DFT results

| Compound | Space group | System | Functional | Electron affinity [eV] |
|---|---|---|---|---|
| Mg2AsCl | R3m | (11-20) surface, 10.9 Å film | DFT-PBEsol | 3.81 |
| (100) matlockite-type ClFSr surface | - | 6.2 Å slab | r²SCAN+D3(BJ)-ATM+SOC | 1.38 |